- Ga2AlN3 [P6_3mc]: r²SCAN (remark: doubtful: it includes the strain energy of another functional's geometry) heat of formation -0.97 eV atom⁻¹
- LuYAl2O6 [P4/mmm]: r²SCAN heat of formation -3.46 eV atom⁻¹
- TiSiC2 [P-4m2]: GGA-PBEsol heat of formation -0.04 eV atom⁻¹
- In2Ga3AlSb6 [P3m1]: PET-MAD-S 1.6 (machine-learned potential) heat of formation -0.21 eV atom⁻¹
- FeSb2 [Pnnm], relaxed from the Pnnm structure: GGA-PBEsol heat of formation -0.10 eV atom⁻¹; vs experiment: formation enthalpy = -15.1 kJ/mol (298 K)
- Na2MnRhF7 [Imma]: PBE+U heat of formation -2.62 eV atom⁻¹
- MnPbO3 [R3c]: GGA-PBE (remark: not the ground state) heat of formation -1.54 eV atom⁻¹
- Na3SbS4 [I-43m]: LDA (remark: doubtful: it includes the strain energy of another functional's geometry) heat of formation -0.89 eV atom⁻¹
- Al2O3 [R3m]: GGA-PBE heat of formation -2.90 eV atom⁻¹; vs experiment: Al2O3 (phase not stated): formation enthalpy = -1670 kJ/mol (298 K)
- Ca3CTe [Pm-3m]: PBEsol+D3(BJ) heat of formation -0.64 eV atom⁻¹
- CdZnS2 [P-6m2]: LDA heat of formation -0.50 eV atom⁻¹
- ErMn6Ag6 [C2/m]: GGA-PBE heat of formation 0.20 eV atom⁻¹
- Ni4AuCuSn2 [Amm2]: PET-OMat-S (machine-learned potential) heat of formation -0.10 eV atom⁻¹
- Li2TaVO6 [R-3]: r²SCAN heat of formation -2.65 eV atom⁻¹
- GaAl2N2As [P3m1]: GGA-PBE heat of formation -0.43 eV atom⁻¹
- Li2TaNbO6 [Pmm2]: SCAN (remark: doubtful: it includes the strain energy of another functional's geometry) heat of formation -2.84 eV atom⁻¹
- Mg4SSeTe2 [Cm]: PBEsol+D3(BJ) (remark: doubtful: it includes the strain energy of another functional's geometry) heat of formation -1.01 eV atom⁻¹
- GeSi2C3 [P3m1]: LDA (remark: doubtful: it includes the strain energy of another functional's geometry) heat of formation 0.49 eV atom⁻¹
- In2GaFeTe6 [P-6m2]: GGA-PBEsol heat of formation -0.04 eV atom⁻¹
- Ta2TiW2C5 [C2/m]: LDA heat of formation -0.51 eV atom⁻¹
- Na2Au2TeSe [Amm2]: GGA-PBE heat of formation -0.54 eV atom⁻¹
- PbZnTe2 [P-4m2]: LDA heat of formation -0.17 eV atom⁻¹
- Sn2ZrTiO6 [Pmm2]: GGA-PBE heat of formation -2.34 eV atom⁻¹
- SnSi7C8 [P3m1]: LDA (remark: doubtful: it includes the strain energy of another functional's geometry) heat of formation -0.03 eV atom⁻¹